Calculated properties

Q: What does ωB97M-V//r²SCAN+rVV10 give for the reaction Ga(CH3)3(g) + H* → Ga(CH3)2* + CH4(g) (exchange with a surface group; the two bonds swap partners) at a surface Ge atom on hydrogen-terminated Ge(110) surface (slab model with a 1.36 nm² lateral cell) (remark: not checked against measurements)?
A: The adsorption energy before reaction (negative if bound) is -0.45 eV, the reaction energy after desorption of the gaseous product, relative to the separated reactants is -1.02 eV, the reaction energy to the adsorbed product state, referenced to the separated reactants, before desorption is -1.19 eV and the desorption energy of the volatile product is 0.17 eV.

Q: What does DFT-r2SCAN give for a Ga atom (bonded to 4 O and 1 H; to 4 O without the defect; 1.69 Å from the defect) at interstitial H (charge -1; as H on metal; nearest metals Zn at 1.7 Å, Ga at 1.7 Å, Ga at 2.8 Å, Ga at 3.0 Å and Ga at 3.4 Å) in amorphous gallium zinc oxide with an atomic Ga:Zn ratio of 2:1 (remark: such values missed their lab check; a learned potential made the glass; usually not the lowest form at this charge)?
A: The C_Q(⁷¹Ga) is 14.2 MHz and the ηQ is 0.13.

Q: What does DFT-r2SCAN give for an O atom (bonded to 1 Ga and 2 Zn; 2.95 Å from the defect) at two interstitial H from a split H2 (charge 0; as one H on metal and a hydroxyl; the metals nearest to either H are In at 1.9 Å, Zn at 2.4 Å, Zn at 2.4 Å, Zn at 2.5 Å and Zn at 2.5 Å) in amorphous InGaZnO_x (In/Ga/Zn molar ratio 2/1/2) (remark: such values missed their lab check; a learned potential made the glass)?
A: The ¹⁷O QCC (C_Q) is -3.07 MHz and the ηQ is 0.89.

Task: estimate the G0W0@r²SCAN + r²SCAN relaxation energies result for B on O's site in rhombohedral LaAlO3 (space group R-3c) (remark: r2SCAN misplaces the host's 4f levels; the host's gap may be too narrow; not converged with the cell's size; not checked against measurements).
Answer: trap level Et − Ev (+2/+3) 3.76 eV and trap level Et − Ev (−3/−2) 5.12 eV

Task: estimate the rev-vdW-DF2//r²SCAN+rVV10 result for the ligand transfer F* + AlCl(CH3)2 → Cl* + AlF(CH3)2, which hands Cl to a top Zr atom (originally bonded to 6 F) on β-ZrF4(-111) surface (periodic surface cell, 1.80 nm² in area) (remark: r2SCAN+rVV10 missed its lab check on barriers; a barrierless path may exist; a higher saddle may lie on the way; a lower path may exist).
Answer: E(TS) − E(adsorbed state) 0.62 eV, energy of the transition state relative to the isolated reactants -0.43 eV, reverse activation barrier relative to the adsorbed products 0.68 eV and maximum energy climb along the path through desorption, from any state to a later one 1.16 eV

Q: What does HSE06 on r²SCAN geometries give for Mg on Si's site at the Si core of the basal 90° Shockley partial in SiC (space group P63mc) (4H polytype, Burgers vector 1/3⟨1-100⟩, line along ⟨11-20⟩, glide plane (0001), core structure: glide set, with the double-period reconstruction, one defect per 12.3 Å of line) (remark: the same calculation in r2SCAN missed its lab check in Si)?
A: The Eb to the dislocation (Eb > 0 attractive), EF at midgap, q_core = 0, q_bulk = -2 is 1.78 eV, the segregation energy to the dislocation for charge state +1, sign chosen so that positive means attraction is 3.68 eV, the segregation energy to the dislocation for charge state 0, sign chosen so that positive means attraction is 3.09 eV and the segregation energy to the dislocation for charge state -2, sign chosen so that positive means attraction is 1.26 eV.

Task: estimate the DFT-r2SCAN result for fluorine replacing oxygen neighboring hydrogen in an interstitial position in hexagonal GeO2 (charge 0, C1 symmetry, local vibrational mode: the highest of 3, mainly a stretch of Ge-H).
Answer: ω_harm 2345 cm-1 and wavenumber ν̃ in the harmonic approximation for ²H on the defect's H site 1669 cm-1

Q: What does r²SCAN on HSE06 geometries give for S on N's site next to Zr on Al's site in wurtzite AlN (space group P63mc) (charge -1, spin 1/2, about C1 symmetry, nucleus: Al with 3 N at 1.85 to 1.87 Å and 1 S at 2.18 Å, 3.77 Å from the atom with the most spin) (remark: the ground state is unsure)?
A: The ²⁷Al quadrupolar coupling constant is 7.40 MHz and the atomic spin population (Voronoi partitioning) is 0.013 electrons.

Task: estimate the r²SCAN+rVV10 result for the reaction La-O + H2 → La-H + H-O of one molecule with one La-O bond in non-crystalline La2O3 (at one 2.31 Å bond picked as typical, with the attacked La bonded to 5 O, and the leaving O to 4 La at angles of 98°, 103° and 124° to the bond, with the molecule beside it, before it reacts) (remark: a learned potential made the glass; other bonds change too).
Answer: Bader atomic charge Q of the attacked lanthanum centre 2.03 e, Bader charge q(O) of the leaving atom -1.36 e, partial charge (Bader) on the attacking H of the molecule 0.01 e and net atomic charge of the transferred H from Bader analysis -0.06 e

Task: estimate the DFT-r2SCAN result for boron interstitial near the heterointerface of an amorphous HfO2 film on amorphous In3GaZn2O8 (0.7 Å into the a-HfO2 from interface 2) (remark: one site in one model; shallow levels aren't counted).
Answer: stable charge state across the a-In3GaZn2O8 band gap 3 e

Task: estimate the DFT-r2SCAN result for Ge on Al's site at the Al core of the 30° Shockley partial in AlSb (space group F-43m) (Burgers vector 1/6⟨112⟩, line along ⟨110⟩, glide plane (111), core structure: glide set, with its core atoms paired along the line, one defect per 17.5 Å of line) (remark: not checked against measurements).
Answer: charge transition level ε(+1/0) in the bulk, relative to the VBM 0.94 eV and charge transition level ε(0/-1) in the bulk, relative to the VBM 1.29 eV

Q: What does LAK with a full core hole on r²SCAN geometries give for an O atom (neighbours Ga at 1.81 Å (which has 5 O), Ga at 1.87 Å (5 O), In at 2.05 Å (7 O)) in amorphous indium gallium oxide with an atomic In:Ga ratio of 1:2 (non-defective cell, melt-quench realization 1, spectrum broadened by 1 eV, photon energies calibrated using the experimental ZnO peak) (remark: not checked against measurements; a learned potential made the glass)?
A: The σ_peak (O K-edge absorption, 1st of 3 peaks) is 1.12 Mb, the σ_peak (O K-edge, 2nd of 3 peaks) is 0.80 Mb and the oxygen K-edge X-ray absorption cross section at peak 3 of 3 is 0.69 Mb.

Task: estimate the DFT-HSE06 result for arsenic replacing nitrogen neighboring magnesium replacing gallium in GaN (charge 0, spin 1/2, about C3v symmetry, nucleus: Ga with 4 N at 1.94 to 1.95 Å, 4.64 Å from the atom with the most spin, mean of 6 alike) (remark: the isotropic part lacks core polarization).
Answer: ⁶⁹Ga principal hyperfine coupling constant (smallest in magnitude) -2.82 MHz, middle principal value of A(⁶⁹Ga) by magnitude -5.09 MHz and ⁶⁹Ga A-tensor eigenvalue of largest magnitude -5.42 MHz

Q: What does binary-encounter-Bethe (BEB) theory on G0W0 levels//ωB97X-D3(BJ) give for gaseous SiF2I2 (name: difluorodiiodosilane) (remark: not checked against measurements)?
A: The total ionization cross section at an incident electron energy of 100 eV is 13.8 Å², the total ionization cross section at an incident electron energy of 200 eV is 10.7 Å², the total ionization cross section at an incident electron energy of 500 eV is 6.27 Å² and the total ionization cross section at an incident electron energy of 1000 eV is 3.80 Å².

Task: estimate the PBEsol ΔSCF on r²SCAN+rVV10 geometries result for a surface O atom (bonded to Si and Ge; 1.3 Å below the adsorbate-free surface's top heavy atom) beside reacted F2 (split into 2 × F (on Si)) on Si0.5Ge0.5(100), with OH on each dimer's Si and H on its Ge, on alternate sides of the row (coverage 0.82 per nm²) (remark: one random arrangement of the alloy; other products may be lower).
Answer: BE(O 1s) relative to E_vac of the surface prior to adsorption (single-line experimental calibration) 535.28 eV

Q: What does r²SCAN+rVV10//rev-vdW-DF2 give for Rh(cod)Cp adsorbed on Rh(111) precovered with 7.6 CO per nm² (1.57 nm² cell, cod: 1,5-cyclooctadiene) (remark: the same calculation in rev-vdW-DF2 missed its lab check on clean surfaces; the slab's lower magnetic state isn't used)?
A: The formation energy (against Rh(cod)Cp(g)) is -2.95 eV and the ΔE_ads relative to the clean surface (positive = weaker adsorption) is -1.02 eV.